Calculated properties

HSE06 with spin–orbit coupling gives n-type carriers in orthorhombic Cs2LiPO4 (Cmc2_1) a thermopower S with 1e+18 carriers/cm³ at 600 K of -478 μV/K, a thermopower S with 1e+19 carriers/cm³ at 600 K of -283 μV/K and a thermopower S with 1e+20 carriers/cm³ at 600 K of -112 μV/K.
r2SCAN with spin–orbit coupling gives holes in smithsonite (ZnCO3) (R-3c) a thermopower S with 1e+18 carriers/cm³ at 600 K of 804 μV/K, a thermopower S with 1e+19 carriers/cm³ at 600 K of 605 μV/K, a thermopower S with 1e+20 carriers/cm³ at 600 K of 408 μV/K and a thermopower S with 1e+21 carriers/cm³ at 600 K of 214 μV/K.
DFT (r2SCAN) predicts that Sr4Al6O12Te sodalite (remark: signs depend on the cell's orientation) has an electro-optic coefficient r41 of 0.27 pm/V.
DFT (r2SCAN) predicts that monoclinic sodium yttrium double sulfate (P2_1/m) has a calculated smallest direct gap of 6.26 eV.